Computed values

Within ωB97M-V//r2SCAN+rVV10, TaCl5 on an unpassivated rutile TiO2(110) surface (undissociated, 0.87 molecules/nm²) (remark: not checked against measurements; depends on the slab's thickness; at best metastable, as a reacted form is lower in r2SCAN+rVV10) is found to have a binding energy to the surface (negative if bound) of -0.94 eV.
Within ωB97M-V//r2SCAN+rVV10, O2 adsorbed on fluorinated wurtzite ZnO(0001), with 5.6 bridging F per nm² (undissociated, 0.92 molecules/nm²) (remark: not checked against measurements; the slab has an unscreened polarization field) is found to have a binding energy to the surface (negative if bound) of -0.21 eV.
Within r2SCAN+rVV10//rev-vdW-DF2, Ru(acac)2(CO)2 adsorbed on Al-terminated RuAl(100) precovered with 1.9 CH3CH(CH2)CH3 per nm² (1.61 nm² cell, acac: acetylacetonate) (remark: the same calculation in rev-vdW-DF2 missed its lab check on clean surfaces) is found to have a ΔE_ads (negative for stable adsorption) of -4.42 eV and a weakening of adsorption relative to the clean surface (positive if weaker) of 0.04 eV.
O2 on the (211) surface of rhodium precovered with 2.8 CH2CHCH2 species per nm² (surface cell area 1.07 nm²) was studied in r2SCAN+rVV10//rev-vdW-DF2 (remark: the same calculation in rev-vdW-DF2 missed its lab check on clean surfaces; the slab's lower magnetic state isn't used), where its ΔE_ads (negative for stable adsorption) equals -1.86 eV.
Within r2SCAN+rVV10//rev-vdW-DF2, CH3CH2I on I-precovered Mo(110) (5.3 I/nm²) (surface cell area 1.12 nm²) (remark: the same calculation in rev-vdW-DF2 missed its lab check on clean surfaces) is found to have a ΔE_ads (negative for stable adsorption) of -0.90 eV and a weakening of adsorption relative to the clean surface (positive if weaker) of 0.65 eV.
Within rev-vdW-DF2, single I atom adsorbed on θ-CuAl2(001) (Al termination) bearing 21.9 preadsorbed Cu per nm² (surface cell area 1.46 nm²) (remark: this method missed its lab check on clean surfaces; the surface itself rearranges; the layer rearranges into a lower form than its reference; the layer is metastable) is found to have a ΔE_ads (negative for stable adsorption) of -2.62 eV and a weakening of adsorption relative to the clean surface (positive if weaker) of 0.22 eV.
Within r2SCAN+rVV10//rev-vdW-DF2, atomic I adsorbed on Ru(0001) precovered with 1.3 cod per nm² (1.59 nm² cell, cod: 1,5-cyclooctadiene) (remark: the same calculation in rev-vdW-DF2 missed its lab check on clean surfaces) is found to have a ΔE_ads (negative for stable adsorption) of -3.84 eV.
HCl adsorbed on Si-terminated NbSi2(10-12) precovered with 13.7 O per nm² (1.53 nm² cell) was studied in optB88-vdW//rev-vdW-DF2 (remark: the same calculation in rev-vdW-DF2 missed its lab check on clean surfaces; the surface itself rearranges; the layer rearranges into a lower form than its reference; an adsorbed state may be short-lived; only a state on top of the layer, and a chemisorbed one may have been missed; may include a further rebuilding of the surface), where its ΔE_ads (negative for stable adsorption) equals -0.30 eV.
Within RPBE-D3//r2SCAN+rVV10, MoO2Cl2 on clean B3 (zinc-blende) ZnS(110) (undissociated, 0.82 molecules/nm²) (remark: the same calculation in r2SCAN+rVV10 missed its lab check) is found to have a binding energy to the surface (negative if bound) of -1.04 eV.
HCN adsorbed on Ir(100) was studied in optB88-vdW//rev-vdW-DF2 (remark: the same calculation in rev-vdW-DF2 missed its lab check), where its ΔE_ads (negative for stable adsorption) equals -2.14 eV and its E_form (ref. CH4(g), NH3(g), H2(g)) equals 0.96 eV.
Within RPBE//rev-vdW-DF2, CH3NCH2 adsorbed on Al-terminated D023-ZrAl3(110) (remark: the same calculation in rev-vdW-DF2 missed its lab check) is found to have a ΔE_ads (negative for stable adsorption) of -0.67 eV and an E_form (ref. CH4(g), NH3(g), H2(g)) of 2.65 eV.
Within RPBE//rev-vdW-DF2, Si3H8 adsorbed on Si-terminated Mo3Si(110) precovered with 3.0 CO per nm² (1.35 nm² cell) (remark: the same calculation in rev-vdW-DF2 missed its lab check on clean surfaces; it may split as it lands) is found to have a ΔE_ads (negative for stable adsorption) of -0.85 eV and a weakening of adsorption relative to the clean surface (positive if weaker) of 0.10 eV.
Within RPBE//rev-vdW-DF2, SiF3CH3 adsorbed on the Pt (111) facet (remark: the same calculation in rev-vdW-DF2 missed its lab check) is found to have a ΔE_ads (negative for stable adsorption) of 0.17 eV and a formation energy relative to CH4(g), SiH4(g), HF(g) and H2(g) of -3.20 eV.
Within RPBE//rev-vdW-DF2, SiH2F2 on the Si-terminated (110) surface of Mo5Si3 (remark: the same calculation in rev-vdW-DF2 missed its lab check) is found to have a ΔE_ads (negative for stable adsorption) of -0.56 eV and an E_form (ref. HF(g), SiH4(g), H2(g)) of -2.78 eV.
SiCl4 adsorbed on Si-terminated tetragonal MoSi2(112) precovered with 3.6 (Cp) per nm² (1.65 nm² cell) was studied in r2SCAN+rVV10//rev-vdW-DF2 (remark: the same calculation in rev-vdW-DF2 missed its lab check on clean surfaces; the search may have missed a lower arrangement of the layer), where its ΔE_ads (negative for stable adsorption) equals -0.40 eV.
ZrCp(NMe2)3 adsorbed on fluorinated monoclinic ZrO2(-111), with 18.0 F per nm² (undissociated, 0.75 molecules/nm²) was studied in rev-vdW-DF2//r2SCAN+rVV10 (remark: not checked against measurements; the surface is metastable, as it has a lower form; a bond of the surface opens), where its binding energy to the surface (negative if bound) equals -0.95 eV.